DFT results

WMo3ReS10 in Cm, sheet, 2 layers; rev-vdW-DF2; near-Fermi-level density of states (DOS, window half-width ≈ 0.2 eV): 0.379 states/eV per atom
orthorhombic ordered Mg0.5Cd0.25Hg0.25Te in Amm2, substitutional I on the Te site (I_Te) (next to 1 Cd, 1 Hg and 2 Mg), 1-in-16 replacement; LDA (remark: doubtful: it includes the strain energy of another functional's geometry); ΔE_sub: 0.30 eV
monoclinic Mn2VPO7 in Cm, neutral Li at an interstitial site (Li_i), 33-atom simulation cell; AM05; total spin moment per cell: 29 μ_B; largest atomic spin magnetic moment: 3.959 μ_B
A15 Ta3Sn, substitutional Mn on the Sn site (Mn_Sn), 1-in-8 replacement; PBEsol; ΔE_sub: 0.47 eV